Computed values

Crystal	Symmetry	System	Method	Remark	Result
Al-site Si at the commensurate Al3Sc(111)/TaN(0001) heterointerface, with TaN in the WC structure type and N-terminated	-	one solute atom per 0.87 nm², matched at 1:4 surface cells, rotated by 0°, TaN strained by -1.6% and -1.6%	r2SCAN meta-GGA	not checked against measurements; an idealized interface, with no sites tried inside the TaN; the conductor would break within itself first; the fracture surfaces are metastable	surface segregation energy of a substitutional solute from bulk Al3Sc onto the Al3Sc fracture surface (< 0 when bound) -0.57 eV
zinc-blende GeSi	F-43m	Cd on Ge's site	DD-RSH-CAM	a charge may not be stable	E(0/-) - E_VBM 0.58 eV; E_CBM - E(0/-) 0.43 eV; E(-/2-) - E_VBM 0.74 eV; E_CBM - E(-/2-) 0.27 eV